Within HSE06 on r²SCAN geometries, an O atom (bonded to 2 In and 2 Zn; 3.24 Å from the defect) at interstitial H (charge -1; as H on metal; nearest metals Zn at 1.7 Å, Ga at 1.9 Å, In at 3.0 Å, In at 3.3 Å and Zn at 3.4 Å) in am-InGaZnO<sub>4</sub> (remark: such values missed their lab check; a learned potential made the glass; usually not the lowest form at this charge) is found to have a ¹⁷O NMR quadrupolar coupling parameter C_Q of -2.54 MHz.